Simulation summary

| Crystal | Space group | System | measured | Theory | Result |
|---|---|---|---|---|---|
| TaVCo2 | P4/mmm | - | - | GGA-PBEsol | volumetric mass density 11.59 g cm⁻³; mean nearest-neighbour distance 2.473 Å; unit cell dimension a 2.788 Å; unit-cell edge length c 6.448 Å; avg. NN distance at the Co site (13 neighbors) 2.638 Å |
| SnIBr | P4/nmm | - | - | GGA-PBE | volumetric mass density 4.913 g cm⁻³; mean nearest-neighbour distance 3.274 Å; unit cell dimension a 5.392 Å; unit-cell edge length c 7.568 Å; avg. NN distance at the Sn site (8 neighbors) 3.295 Å |
| Ba2SnTiO6 | Amm2 | - | - | GGA-PBE | volumetric mass density 6.349 g cm⁻³; mean nearest-neighbour distance 2.140 Å; unit cell dimension a 8.124 Å; length of lattice vector b 5.863 Å; unit-cell edge length c 5.900 Å; avg. NN distance at the Sn site (6 neighbors) 2.088 Å |
| cubic bismuth scandate (BiScO<sub>3</sub>) | #221 | - | - | GGA-PBEsol | volumetric mass density 7.673 g cm⁻³; mean nearest-neighbour distance 2.181 Å; unit cell dimension a 4.028 Å; avg. NN distance at the Sc site (6 neighbors) 2.014 Å |
| NaZn2Ga2 | I4/mmm | - | - | DFT-LDA | volumetric mass density 5.547 g cm⁻³; mean nearest-neighbour distance 2.602 Å; unit cell dimension a 3.960 Å; unit-cell edge length c 11.20 Å; avg. NN distance at the Ga site (5 neighbors) 2.514 Å |
| orthorhombic lead titanium oxide (PbTiO<sub>3</sub>) | #74 | - | PbTiO3 (tetragonal perovskite, P4mm): density 7.97 g/cm³ | r2SCAN meta-GGA | volumetric mass density 8.233 g cm⁻³; mean nearest-neighbour distance 2.111 Å; unit cell dimension a 5.570 Å; length of lattice vector b 7.871 Å; unit-cell edge length c 5.577 Å; avg. NN distance at the Pb site (12 neighbors) 2.786 Å |
| body-centered cubic elemental silver | - | - | Ag (phase not stated): density 10.5 g/cm³ (293 K, cubic) | GGA-PBEsol | volumetric mass density 10.70 g cm⁻³; mean nearest-neighbour distance 2.792 Å; unit cell dimension a 3.223 Å; avg. NN distance at the Ag site (8 neighbors) 2.792 Å |
| Ba2ZrTiO6 | Fm-3m | +0.5% uniaxial strain along [001] | - | GGA-PBEsol | volumetric mass density 6.229 g cm⁻³; mean nearest-neighbour distance 2.174 Å; shortest Ti–neighbor distance in the first coordination shell 1.980 Å; maximum first-shell bond length around titanium 1.995 Å; average transverse strain -0.116 % |
| PbMgSSe | P3m1 | - | - | PBE+D3(BJ) | volumetric mass density 5.252 g cm⁻³; mean nearest-neighbour distance 2.602 Å; unit cell dimension a 4.071 Å; unit-cell edge length c 15.09 Å; average first-shell bond length around the Mg site 2.421 Å |
| rock-salt TiN | Fm-3m | +1% biaxial strain in the (110) plane | unstrained TiN (face-centred cubic, Fm-3m): density 5.4 g/cm³ (298 K) | GGA-PBEsol | volumetric mass density 5.430 g cm⁻³; mean nearest-neighbour distance 2.110 Å; shortest N–neighbor distance in the first coordination shell 2.110 Å; maximum first-shell bond length around nitrogen 2.126 Å; out-of-plane strain normal to (110) -0.596 % |
| stannite Cu2ZnGeS4 | I-42m | - | density 4.354 g/cm³ (stannite, 300 K, X-ray), a = 5.342, c = 10.513 Å (stannite, 300 K) | GGA-PBEsol | volumetric mass density 4.492 g cm⁻³; mean nearest-neighbour distance 2.266 Å; unit cell dimension a 5.256 Å; unit-cell edge length c 10.53 Å; avg. NN distance at the S site (4 neighbors) 2.278 Å |
| TaZrCu | I4mm | - | - | GGA-PBEsol | volumetric mass density 10.99 g cm⁻³; mean nearest-neighbour distance 2.766 Å; unit cell dimension a 2.878 Å; unit-cell edge length c 12.24 Å; avg. NN distance at the Ta site (13 neighbors) 2.962 Å |